AgAuAl₂O₄ (P6̄m2)
functional: PET-OMat-S (machine-learned potential)
bulk elastic modulus: 162 GPa

Ta₂WSi₂ (P4/mbm)
functional: PBEsol
bulk elastic modulus: 239 GPa

ordered Al₀.₇₅Ga₀.₂₅O (C2)
functional: PBEsol
bulk elastic modulus: 100 GPa

LuZrPSe (R3m)
functional: PBEsol
bulk elastic modulus: 108 GPa